Formula & Symmetry & System & Method & Average distance from each atom to its closest neighbor [Å] & Film thickness (nucleus to nucleus) [Å] & Separation of the closest pair of atoms [Å] \\
\hline
(100) Pt$_{7}$Ni$_{4}$ surface & P$\bar{1}$, no. 2 & 4.5 Å film & GGA-PBEsol & 2.411 & 3.153 & 2.331 \\